When a Ga vacancy near the interface of pseudomorphic Al0.5Ga0.5N on GaN(0001) (6.2 Å into the GaN from interface 1, the Ga face, (0001), of GaN against Al0.5Ga0.5N, at a site bonded to 4 N) is calculated with HSE06 (remark: one site in one model; this method missed its lab check), the thermodynamic charge-state transition energy (0/-1) from the valence band top of GaN is 1.39 eV, the (0/-1) charge transition level below the CBM of GaN is 1.82 eV, the thermodynamic charge-state transition energy (0/-1) from the valence band top of Al0.5Ga0.5N is 1.87 eV, the (0/-1) charge transition level below the CBM of Al0.5Ga0.5N is 2.28 eV, the thermodynamic charge-state transition energy (-1/-2) from the valence band top of GaN is 1.82 eV and the (-1/-2) charge transition level below the CBM of GaN is 1.39 eV.
We ran r2SCAN on the oxygen vacancy with an added hydrogen atom near the interface of HfO2 deposited on GaN(0001) (a-HfO2/GaN(0001) Ga-face, interface 1, 0.8 Å into the a-HfO2) (remark: one site in one model; one charge is only metastable; the glass itself may hold the carrier; includes a wider rearrangement of the stack; the same calculation in HSE06 missed its lab check) and found that its thermodynamic charge-state transition energy (+1/-1) from the valence band top of GaN is 2.96 eV.
We ran HISS on Ga vacancy point defect near the junction of GaN(0001) and Al0.25Ga0.75N lattice-coherent with it in the plane (3.5 Å from interface 2 into the Al0.25Ga0.75N facing the N-polar (000-1) face of GaN, bonded to 4 N) (remark: one site in one model; a metastable level in HSE06; a broken-symmetry spin state; the same calculation in HSE06 missed its lab check) and found that its thermodynamic charge-state transition energy (+1/0) from the valence band top of GaN is 1.35 eV.
We ran HSE06 on a Ga DB (N_3 back-bonds) with added O, SiO2 on polar GaN, near-interface (SiO2/GaN interface 1, gallium-polar (0001) orientation of the GaN, 0.7 Å into the GaN) (remark: one site in one model; a lower structure may be missing; the passivant also bonds to other atoms; this method missed its lab check) and found that its thermodynamic charge-state transition energy (+1/0) from the valence band top of GaN is 0.95 eV and its thermodynamic charge-state transition energy (0/-1) from the valence band top of GaN is 1.04 eV.
We ran r2SCAN on near-interfacial nitrogen vacancy in the Si3N4/GaN(1-100) system (distance to interface 2 = 5.2 Å, in a-Si3N4, Si coordination number 3) (remark: one site in one model; a metastable level in HSE06; its rebonding leaves an atom further out short of a bond; the same calculation in HSE06 missed its lab check) and found that its thermodynamic charge-state transition energy (+3/+2) from the valence band top of GaN is 2.20 eV and its thermodynamic charge-state transition energy (+2/+1) from the valence band top of GaN is 1.69 eV.
When the Ga_Al substitutional defect near the Al2O3/GaN(0001) interface (depth 4.8 Å in a-Al2O3 from interface 1 with the Ga face (0001) of GaN, site with 4 O neighbours) is calculated with HSE06 (remark: one site in one model; one charge is only metastable; the glass itself may hold the carrier; this method missed its lab check), the thermodynamic charge-state transition energy (0/-1) from the valence band top of GaN is 3.90 eV, the (0/-1) charge transition level below the CBM of GaN is -0.69 eV, the defect level (0/-1) above EV of a-Al2O3 is 4.83 eV, the energy from the 0/-1 transition level up to the amorphous Al2O3 CBM is 0.61 eV, the thermodynamic charge-state transition energy (0/-2) from the valence band top of GaN is 3.43 eV and the (0/-2) charge transition level below the CBM of GaN is -0.22 eV.
When a Ga vacancy near the interface of an Al2SiO5 layer on a GaN(0001) substrate (1.5 Å into the GaN from interface 2 (N-face (000-1) GaN against Al2SiO5), site bonded to 4 N) is calculated with TASK (remark: one site in one model; the defect moves or rebonds away from this site; includes a wider rearrangement of the stack; not converged with the cell's size; the same calculation in HSE06 missed its lab check), the thermodynamic charge-state transition energy (+3/+2) from the valence band top of GaN is 0.84 eV.